Calculated properties

With DFT (PBE), we obtain for MgZnSnSiO6 (space group #146) (periodic 1/1 multilayer) a mean electron effective mass of 0.31 m_e.
Calculations on InMgSiN3 (space group #9) with r2SCAN+D4 yield a mean electron effective mass of 0.30 m_e.
With DFT (PBEsol), we obtain for CsLu2CAs (space group #99) a mean electron effective mass of 1.90 m_e.
With PBE+D3(BJ), we obtain for Al2SbAs (space group #115) (periodic 1/1 multilayer) a mean electron effective mass of 0.14 m_e.